Simulation summary

compound & symmetry & theory & ΔE$_f$ [eV per atom] \\
\hline
Pd4Ag2AlZn & P4/mmm & PET-MAD-S 1.6 (machine-learned potential) & -0.50 \\